Simulation summary

Calculations on a ruthenium-for-antimony substitution in monoclinic BiSbTe3 (space group P2/m, no. 10) (ordered alloy) with r²SCAN+rVV10 yield a Ru–Te nearest-neighbour bond length for charge 0 of 2.70 Å, a Ru displacement from the ideal lattice site, charge state 0 of 0.18 Å, a Ru–Te nearest-neighbour bond length for charge -1 of 2.70 Å and a Ru displacement from the ideal lattice site, charge state -1 of 0.23 Å.